First-principles data

According to HSE06-D3//r2SCAN+rVV10, Hf(NEtMe)4 adsorbed on amorphous Al2O3 with 7.2 OH per nm² (coverage 0.45 per nm², reacted: HfC12H33N4 (with H from the surface, on O)) (remark: not checked against measurements; one small patch, and a learned potential made the glass; the surface is metastable, as it has a lower form; other products may be lower) has a reactive adsorption energy from the gas (negative if exothermic) of -2.58 eV.

According to vdW-DF2, NF$_3$ on Ir(111) precovered with 0.25 ML O in fcc sites, (2×2) cell (coverage 0.98 per nm², reacted: split into NO (with O from the surface, unbound) and 3 × F (on Ir), 3 F-N bonds opened) (remark: not checked against measurements; other products may be lower) has a reactive adsorption energy from the gas (negative if exothermic) of -3.91 eV.

According to r2SCAN+rVV10, HI adsorbed on bare Mo(110) (coverage 0.89 per nm², reacted: split into I (on Mo) and H (on Mo), 1 I-H bond opened) (remark: this method missed its lab check; other products may be lower) has a reactive adsorption energy from the gas (negative if exothermic) of -3.69 eV.

According to RPBE-D3//r2SCAN+rVV10, tBuCOOH adsorbed on Si0.5Ge0.5(100)-(2×1), with one H on each dimer atom (coverage 0.82 per nm², reacted: C5H11O2 (with H from the surface, on Si)) (remark: not checked against measurements; one random arrangement of the alloy; other products may be lower) has a reactive adsorption energy from the gas (negative if exothermic) of -0.92 eV.

According to RPBE, Cl$_2$ on the bare aluminum (111) surface (coverage 0.91 per nm², reacted: split into 2 × Cl (on Al), 1 Cl-Cl bond opened) (remark: the same calculation in r2SCAN+rVV10 missed its lab check) has a reactive adsorption energy from the gas (negative if exothermic) of -3.97 eV.

At the HSE06-D3//r2SCAN+rVV10 level, 1,3-dimethylimidazol-2-ylidene adsorbed on amorphous SiO2 with 4.1 OH per nm² (coverage 0.69 per nm², reacted: C5H9N2 (with H from the surface, unbound)) (remark: the same calculation in r2SCAN+rVV10 missed its lab check; one small patch, and a learned potential made the glass; the surface is metastable, as it has a lower form; other products may be lower) shows a reactive adsorption energy from the gas (negative if exothermic) of -2.26 eV.

According to rev-vdW-DF2//r2SCAN+rVV10, CF2 adsorbed on Si(110), with one H on each top Si atom (coverage 0.80 per nm², reacted: CHF2 (with H from the surface, on Si)) (remark: not checked against measurements; other products may be lower) has a reactive adsorption energy from the gas (negative if exothermic) of -2.52 eV.

At the vdW-DF2 level, SiHMe3 adsorbed on bare Ti(0001) (coverage 0.84 per nm², reacted: split into SiC3H9 (on Ti) and H (on Ti), 1 Si-H bond opened) (remark: the same calculation in r2SCAN+rVV10 missed its lab check; other products may be lower) shows a reactive adsorption energy from the gas (negative if exothermic) of -1.50 eV.

According to HSE06-D3//r2SCAN+rVV10, SF4 adsorbed on bare Ge(100), with buckled dimers (p(2×2)) (coverage 0.78 per nm², reacted: split into SF2 (on Ge) and 2 × F (on Ge), 2 S-F bonds opened) (remark: the same calculation in r2SCAN+rVV10 missed its lab check; other products may be lower) has a reactive adsorption energy from the gas (negative if exothermic) of -2.96 eV.

At the vdW-DF2 level, SiCl4 adsorbed on W(110), with half a layer of O in threefold hollows (2×1) (coverage 0.88 per nm², reacted: split into SiCl3 (on O) and Cl (on W), 1 Si-Cl bond opened) (remark: not checked against measurements; other products may be lower) shows a reactive adsorption energy from the gas (negative if exothermic) of -1.07 eV.

At the RPBE-D3//r2SCAN+rVV10 level, SF$_4$ on an initially clean TiO$_2$(101) surface, anatase polymorph (coverage 0.86 per nm², reacted: split into SF3 (on O) and F (on Ti), 1 S-F bond opened) (remark: not checked against measurements) shows a reactive adsorption energy from the gas (negative if exothermic) of -0.68 eV.

According to ωB97M-V//r2SCAN+rVV10, Si$_2$Cl$_6$/a-HfO$_2$ with 6.7 surface OH groups per nm² (coverage 0.84 per nm², reacted: split into Si2Cl5 (on O) and Cl (unbound), 1 Si-Cl bond opened) (remark: not checked against measurements; one small patch, and a learned potential made the glass; other products may be lower) has a reactive adsorption energy from the gas (negative if exothermic) of -2.28 eV.

According to r2SCAN+rVV10, N$_2$O adsorbed on the clean TiN(100) surface (coverage 0.86 per nm², reacted: split into N2 (on Ti) and O (on Ti), 1 N-O bond opened) (remark: this method missed its lab check; other products may be lower) has a reactive adsorption energy from the gas (negative if exothermic) of -4.28 eV.

At the rev-vdW-DF2//r2SCAN+rVV10 level, Si$_2$Cl$_6$ adsorbed on hydroxylated wurtzite ZnO(10$\bar{1}$0), with 3.0 terminal OH, 3.0 bridging OH and 3.0 H$_2$O per nm² (coverage 0.75 per nm², reacted: split into Si2Cl5 (on O) and Cl (unbound), 1 Si-Cl bond opened) (remark: not checked against measurements; other products may be lower) shows a reactive adsorption energy from the gas (negative if exothermic) of -1.67 eV.

According to r2SCAN+rVV10, MgCp2 adsorbed on bare amorphous InGaZnO4 (coverage 0.86 per nm², reacted: split into MgC5H5 (on O and Zn) and C5H5 (on In), 5 Mg-C bonds opened) (remark: not checked against measurements; one small patch, and a learned potential made the glass; other products may be lower) has a reactive adsorption energy from the gas (negative if exothermic) of -3.21 eV.

According to HSE06-D3//r2SCAN+rVV10, InEt3 adsorbed on bare β-Ga2O3(010) (coverage 0.73 per nm², reacted: split into InC4H10 (on O) and C2H5 (on Ga), 1 In-C bond opened) (remark: not checked against measurements; the surface is metastable, as it has a lower form; other products may be lower) has a reactive adsorption energy from the gas (negative if exothermic) of -3.90 eV.